Simulation summary

When Al4Ta3NbO16 (space group Immm) is calculated with GGA-PBE (remark: doubtful: it includes the strain energy of another functional's geometry), the formation energy referenced to the Cmmm phases of AlNbO4 and AlTaO4 is -0.113 meV per atom.